First-principles data

Compound  Space group  Case  Functional  E_form [eV]
Zr10Ga3Bi3  #189  neutral Ga on the Zr site (next to 3 Bi, 2 Ga and 10 Zr), 32 atoms per supercell, pure elements as reference  PET-MAD-S 1.6 (machine-learned potential)  0.50
ordered Ta0.1875Nb0.8125  #38  neutral Nb on the Ta site (next to 6 Nb and 2 Ta), tantalum-rich, 32 atoms/cell  PBEsol  0.00